Computed values

compound	space group	case	functional	remark	DOS at E_F [states/(eV atom)]
zirconium disilicide (ZrSi2)	Cmcm	randomly placed F atoms on Si sites, Si-site fraction 9%, overall site fraction 5.9/100	r2SCAN on PBEsol geometries	many defects may have changed form on relaxing	0.27